{"formula": "α-cristobalite SiO2(101) with 4.9 single silanols per nm²", "case": "band of the bend of OH bonded to Si (the lower in wavenumber of 2 such; one mode per cell) at the reacting site after the step O-H* + SiMe3(NEt2) → O-SiMe2(NEt2)* + CH4, 1.6 nm² cell", "xc": "r2SCAN+rVV10", "remark": "the product may have lower forms", "share of the named motion in the band [%]": 76}